DFT results

* PdAs₂O₆ (space group P-31m, no. 162): r²SCAN, with faces that a learned potential relaxed and DFT didn't nanoparticle formation energy ΔE_f at a size of 5 nm, using slab models relaxed only with a machine-learned interatomic potential -0.991 eV per atom
* La₁₀Sn₃Sb₃ (space group P-62m, no. 189): r²SCAN+rVV10 K_0 51 GPa
* ZrGeTe (space group P4/nmm), (001) surface: r²SCAN (remark: on (001), next to Te and Zr) DFT-r2SCAN reaction barrier for H₂ dissociation starting from the free molecule and clean surface 1.959 eV, energy of the H₂ dissociation transition state with the r2SCAN functional 1.96 eV
* Fe₇Re(PO₄)₈ (space group Pm, no. 6): r²SCAN+U heat of formation -2.16 eV per atom
* BaLa₂Te₄(1 0 0) (space group I-42d, no. 122): the study of adsorption in HSE06 (starting from r²SCAN+rVV10's structures) (remark: at this coverage) HSE06-calculated hydrogen adsorption energy ΔE_H 1.04 eV
* beta-ZrSi, Sb at infinite dilution: r²SCAN Sb solution enthalpy 0.50 eV, Sb dissolution enthalpy under solute-saturated conditions 1.41 eV, misfit volume of Sb 10.3 Å3, solution enthalpy difference (at saturation minus from the element) 0.91 eV
* Ba₄CaCu₂O₆(CO₃) (space group Amm2, no. 38): r²SCAN+U+rVV10 cell volume per atom 15.8 Å³/atom
* BaPr₂CuO₅ (space group P4/mbm, no. 127): HSE06 (remark: 4f levels left out) calculated minimum vertical gap between the valence and conduction bands 3.77 eV, calculated band-gap energy (incl. SOC) 3.59 eV
* Cu2CdSiTe2S2 (space group C2): r²SCAN cell volume per atom 23.2 Å³/atom
* wurtz-stannite Cu₂CdSiSe₄: HSE06 with spin-orbit coupling where it matters, averaged at 300 K, over all directions avg. m_h* at the HSE06 level 0.74 mₑ
* ζ′-Ag₂Ga(11-21): r²SCAN (remark: on the AgGa side of (11−21), O next to Ag, H to Ag and Ga) H₂O dissociated-state energy with the fragments next to each other (r2SCAN meta-GGA) 0.57 eV
* GdTe₃ (space group Cmcm, no. 63): r²SCAN+rVV10 K_0 46 GPa
* InGa₅N₆ (space group P3m1, no. 156), neutral vacant gallium site: r²SCAN total magnetic moment change ΔM upon vacancy formation 1 μ_B
* SrAu₅In (space group I-4m2, no. 119): r²SCAN modulus of rigidity (G) 20 GPa, elastic modulus (E) 58 GPa
* Ti₈C₄O₃(01-12) (space group R-3m, no. 166): r²SCAN (remark: on the Ti4C2O side of (01−12), next to Ti) r²SCAN barrier height ΔE‡ for dissociating adsorbed NH₃ 0.65 eV, energy of the NH₃ dissociation transition state with the r2SCAN functional -0.141 eV, NH₃ dissociated-state energy with the fragments next to each other (r2SCAN meta-GGA) -2.09 eV
* Zr2Ni3Al5 (space group R3m): r²SCAN cell volume per atom 14.7 Å³/atom
* AgO (space group P42/mmc): r²SCAN density ρ 7.08 g cm⁻³, energy relative to competing phases -36 meV per atom, cohesion energy 3.00 eV per atom, density of states at the Fermi level 0.42 per eV per atom; vs experimental value: AgO (P21/c): density 7.483 g/cm³ (298 K)
* AgGeSiP₃ (space group Cm, no. 8): HSE06 calculated energy gap 0.31 eV
* LaSiO₃F(10-10) (space group P-62c, no. 190): r²SCAN valence band maximum below the vacuum level 6.22 eV
* BaGa2O4 (space group P21/c): r²SCAN density ρ 5.15 g cm⁻³, energy relative to competing phases -10 meV per atom, cohesion energy 5.18 eV per atom
* Be₂Ge₂As₃P(1 1 -1) (space group C2, no. 5), against: GaAs: r²SCAN+rVV10 IE (semilocal DFT) 5.24 eV, electron affinity (semilocal DFT) 4.35 eV
* UCo2Si2 (space group I4/mmm), (103) surface: RPBE N adsorption energy (RPBE) -1.32 eV, O adsorption energy (RPBE) -1.58 eV, RPBE adsorption energy of N relative to that of O 0.257 eV
* YIn₃N₄ (space group Cm, no. 8): DD-RSH-CAM with spin-orbit coupling calculated energy gap 1.40 eV
* Mn₃Al₁₀ (space group P6₃/mmc, no. 194): r²SCAN maximum on-site magnetic moment 2.35 μ_B, μ_0M_s 0.00 T, magnitude of the spin polarisation P at the Fermi energy 0.00 %, ferromagnetic stabilization energy relative to the lowest competing magnetic order -35 meV per magnetic atom